formula, symmetry, system, functional, remark, result, lab value
rhombohedral ordered In₀.₅Ga₀.₅Se, "R3m, rhombohedral", "two-dimensional (2D) nanosheet, 1 layer", PBE+D3(BJ), doubtful, valence band maximum below the vacuum level 6.04 eV, -
trigonal ZrPtS₂Se₂, "P3m1, trigonal", "chlorine atom occupying a sulfur lattice site (next to 3 Zr), 1 in 8", r²SCAN+D3(BJ), -, D(E) averaged from about 0.4 eV below to about 0.4 eV above E_F 0.198 states/eV per atom, -
orthorhombic SnGeSc₂Sb₂S₈, "C222, orthorhombic", -, PBEsol, doubtful: the gap is so narrow that the bands may be inverted, electron effective mass 0.19 mₑ, -
trigonal Si₆Ge₅Sn, "P3m1, trigonal", "neutral native tin interstitial, 36-atom cell, from the pure elements", r2SCAN, doubtful: it includes the strain energy of another functional's geometry, defect formation enthalpy ΔH_f 3.37 eV, -
rhombohedral KTaO₃, "R3̄, rhombohedral", -, r2SCAN, -, ρ_calc 5.825 g/cc; average nearest-neighbor distance ⟨d_NN⟩ 2.080 Å; lattice constant a 5.451 Å; unit-cell edge length c 17.82 Å; avg. distance from K to its 6 NNs 2.727 Å, "KTaO3 (cubic perovskite, Pm-3m): density = 7.012 g/cm³"
Mg2Zn3O5, Imm2, -, r2SCAN, -, lattice constant a 3.234 Å; b-axis length 16.14 Å; unit-cell edge length c 4.521 Å, -
tetragonal AlTaO₄, "I4₁md, tetragonal", -, PBE, -, "calculated direct gap E_g,dir 2.667 eV", -
cubic WAu₇, "Im3̄m, cubic", -, PBE, -, elastic constant C11 154.7 GPa; elastic constant C12 162.2 GPa; elastic constant C44 40.63 GPa; Γ-point frequency of the computational cell's topmost phonon branch 142.1 cm-1, -
ordered Mg₀.₅Zn₀.₅O, -, "(001)-oriented slab, about 9 Å thick ({100} on the underlying cubic axes)", HSE06@PBE, -, "calculated direct gap E_g,dir 4.125 eV", -
orthorhombic NbMoWReS₈, "Pmm2, orthorhombic", -, LDA, doubtful: it includes the strain energy of another functional's geometry, mixing energy relative to NbW₂ReS₈ and NbMo₂ReS₈ in the Pmm2 structure 2.086 meV atom⁻¹, -
monoclinic Sn₅ZnO₆, "Pm, monoclinic", "two-dimensional (2D) nanosheet, 2 layers", HSE06@PBE, -, "calculated direct gap E_g,dir 2.267 eV", -
monoclinic In₂GaAl₃P₆, "Cm, monoclinic", -, PW91, -, calculated largest gap near E_F 1.474 eV; calculated energy gap between occupied and unoccupied states 1.474 eV, -